Calculated properties

| Compound | Symmetry | Case | Functional | Result |
|---|---|---|---|---|
| ZnPt | P-6m2, no. 187 | - | BLYP | bulk resistivity × MFP, basal plane 9.282 10⁻¹⁶ Ω m²; ρ × λ parallel to the c axis 8.251 10⁻¹⁶ Ω m² |
| B2 MgAg | Pm-3m | +4.5% biaxial strain in the (001) plane | DFT-r2SCAN | bulk resistivity × MFP, basal plane 9.389 10⁻¹⁶ Ω m²; ρ × λ parallel to the c axis 9.379 10⁻¹⁶ Ω m²; strain energy per atom 18.73 meV per atom |
| merenskyite (palladium ditelluride) | - | - | DFT-PBEsol | bulk resistivity × MFP, basal plane 12.01 10⁻¹⁶ Ω m²; ρ × λ parallel to the c axis 13.57 10⁻¹⁶ Ω m² |
| β1-NiZn | P4/mmm | - | DFT-PBEsol | bulk resistivity × MFP, basal plane 13.29 10⁻¹⁶ Ω m²; ρ × λ parallel to the c axis 6.367 10⁻¹⁶ Ω m² |
| NbC (niobium monocarbide) | P-6m2, no. 187 | at the lattice parameters of NbN | PBE+rVV10L | bulk resistivity × MFP, basal plane 6.549 10⁻¹⁶ Ω m²; ρ × λ parallel to the c axis 7.331 10⁻¹⁶ Ω m² |
| α-hafnium | - | - | DFT-PBE | bulk resistivity × MFP, basal plane 15.27 10⁻¹⁶ Ω m²; ρ × λ parallel to the c axis 11.81 10⁻¹⁶ Ω m² |
| Ta2Mo2CN | I-4m2 | - | DFT-r2SCAN | bulk resistivity × MFP, basal plane 12.54 10⁻¹⁶ Ω m²; ρ × λ parallel to the c axis 11.06 10⁻¹⁶ Ω m²; VRH Poisson's ratio 0.269; longitudinal sound velocity v_l (polycrystalline) 6.245 km s⁻¹; transverse elastic wave velocity in the polycrystal 3.513 km s⁻¹; elastic-constant Debye temperature T_D 497.9 K |
| hcp magnesium metal | - | under biaxial strain of -1.5% in the (0001) plane | DFT-PBEsol | bulk resistivity × MFP, basal plane 10.03 10⁻¹⁶ Ω m²; ρ × λ parallel to the c axis 8.501 10⁻¹⁶ Ω m²; strain energy per atom 0.946 meV per atom; direction-averaged in-plane stress σ_ip (positive for tension) -0.592 GPa |
| AlB2-type yttrium diboride | P6/mmm, no. 191 | under 6 GPa pressure | DFT-PBEsol | bulk resistivity × MFP, basal plane 9.852 10⁻¹⁶ Ω m²; ρ × λ parallel to the c axis 14.03 10⁻¹⁶ Ω m² |
| rock-salt YS | Fm-3m | +0.8% biaxial strain in the (001) plane | DFT-PBEsol | bulk resistivity × MFP, basal plane 9.945 10⁻¹⁶ Ω m²; ρ × λ parallel to the c axis 9.538 10⁻¹⁶ Ω m²; strain energy per atom 2.277 meV per atom; direction-averaged in-plane stress σ_ip (positive for tension) 2.136 GPa |
| Al2TaRu3 | P4/mmm, no. 123 | - | DFT-r2SCAN | bulk resistivity × MFP, basal plane 14.86 10⁻¹⁶ Ω m²; ρ × λ parallel to the c axis 13.11 10⁻¹⁶ Ω m²; VRH Poisson's ratio 0.271; longitudinal sound velocity v_l (polycrystalline) 6.227 km s⁻¹; transverse elastic wave velocity in the polycrystal 3.490 km s⁻¹; elastic-constant Debye temperature T_D 477.9 K |
| L12 YPt3 | Pm-3m | -1% biaxial strain in the (001) plane | DFT-PBEsol | bulk resistivity × MFP, basal plane 10.22 10⁻¹⁶ Ω m²; ρ × λ parallel to the c axis 10.24 10⁻¹⁶ Ω m²; strain energy per atom 3.010 meV per atom; direction-averaged in-plane stress σ_ip (positive for tension) -2.996 GPa |
| tetragonal hafnium dihydride | - | - | DFT-PBEsol | bulk resistivity × MFP, basal plane 19.32 10⁻¹⁶ Ω m²; ρ × λ parallel to the c axis 17.85 10⁻¹⁶ Ω m²; VRH Poisson's ratio 0.394; longitudinal sound velocity v_l (polycrystalline) 4.140 km s⁻¹; transverse elastic wave velocity in the polycrystal 1.731 km s⁻¹; elastic-constant Debye temperature T_D 286.0 K |
| fcc Ir | Fm-3m | +3.6% uniaxial strain along [001], other dimensions held | AM05 | bulk resistivity × MFP, basal plane 3.876 10⁻¹⁶ Ω m²; ρ × λ parallel to the c axis 3.588 10⁻¹⁶ Ω m² |
| HfTaCN | P3m1, no. 156 | - | DFT-PBEsol | bulk resistivity × MFP, basal plane 28.95 10⁻¹⁶ Ω m²; ρ × λ parallel to the c axis 11.73 10⁻¹⁶ Ω m² |
| hcp cadmium metal | - | - | DFT-PBE | bulk resistivity × MFP, basal plane 10.43 10⁻¹⁶ Ω m²; ρ × λ parallel to the c axis 10.66 10⁻¹⁶ Ω m² |
| WMoGe2Si2 | P4/mmm, no. 123 | - | DFT-PBEsol | bulk resistivity × MFP, basal plane 53.33 10⁻¹⁶ Ω m²; ρ × λ parallel to the c axis 36.62 10⁻¹⁶ Ω m²; VRH Poisson's ratio 0.175; longitudinal sound velocity v_l (polycrystalline) 6.757 km s⁻¹; transverse elastic wave velocity in the polycrystal 4.241 km s⁻¹; elastic-constant Debye temperature T_D 575.9 K |
| B2 MgLa | Pm-3m | -2% uniaxial strain along [001] | DFT-r2SCAN | bulk resistivity × MFP, basal plane 15.04 10⁻¹⁶ Ω m²; ρ × λ parallel to the c axis 15.68 10⁻¹⁶ Ω m²; strain energy per atom 0.889 meV per atom; uniaxial stress (tension positive) -0.482 GPa |
| CaC2-type lanthanum dicarbide | - | +2.4% biaxial (001) strain at constant perpendicular cell length | DFT-r2SCAN | bulk resistivity × MFP, basal plane 16.06 10⁻¹⁶ Ω m²; ρ × λ parallel to the c axis 9.847 10⁻¹⁶ Ω m²; strain energy per atom 12.45 meV per atom; direction-averaged in-plane stress σ_ip (positive for tension) 4.548 GPa |
| Mo (molybdenum) | Im-3m, no. 229 | under biaxial strain of +0.8% in the (001) plane | DFT-r2SCAN | bulk resistivity × MFP, basal plane 6.351 10⁻¹⁶ Ω m²; ρ × λ parallel to the c axis 6.330 10⁻¹⁶ Ω m²; strain energy per atom 3.409 meV per atom; direction-averaged in-plane stress σ_ip (positive for tension) 4.213 GPa |
| NbVC | P3m1, no. 156 | - | DFT-r2SCAN | bulk resistivity × MFP, basal plane 25.74 10⁻¹⁶ Ω m²; ρ × λ parallel to the c axis 21.35 10⁻¹⁶ Ω m²; VRH Poisson's ratio 0.310; longitudinal sound velocity v_l (polycrystalline) 7.275 km s⁻¹; transverse elastic wave velocity in the polycrystal 3.820 km s⁻¹; elastic-constant Debye temperature T_D 548.0 K |
| CsCl-type ScRu | - | under biaxial strain of -1% in the (001) plane | DFT-r2SCAN | bulk resistivity × MFP, basal plane 6.520 10⁻¹⁶ Ω m²; ρ × λ parallel to the c axis 6.659 10⁻¹⁶ Ω m²; strain energy per atom 2.725 meV per atom; direction-averaged in-plane stress σ_ip (positive for tension) -2.798 GPa |
| rock-salt TiN | Fm-3m | +2.4% uniaxial strain along [111], other dimensions held | DFT-r2SCAN | bulk resistivity × MFP, basal plane 5.970 10⁻¹⁶ Ω m²; ρ × λ parallel to the c axis 6.380 10⁻¹⁶ Ω m²; strain energy per atom 8.733 meV per atom; uniaxial stress (tension positive) 12.14 GPa |
| α-Ti | P63/mmc | -1.6% biaxial strain in the (0001) plane | DFT-PBEsol | bulk resistivity × MFP, basal plane 12.98 10⁻¹⁶ Ω m²; ρ × λ parallel to the c axis 9.512 10⁻¹⁶ Ω m²; strain energy per atom 5.418 meV per atom; direction-averaged in-plane stress σ_ip (positive for tension) -3.289 GPa |